Computed values

| crystal | system | theory | remark | shortest Sb-Sb internuclear distance in the cluster [angstrom] | d_min to surface O [angstrom] | sum of the Bader charges of the cluster atoms [e] | Σm_Hirshfeld over the cluster atoms (spin only) [Bohr magnetons] | cluster/support interaction energy with the isolated cluster kept at its adsorbed geometry (positive for attraction) [eV] |
|---|---|---|---|---|---|---|---|---|
| Sb_3 on TiN(111):O, with O in all sites of the next N layer | lowest flat-lying form | r2SCAN+rVV10 | an idealized termination | 2.72 | 2.36 | 0.84 | 0.0 | 1.51 |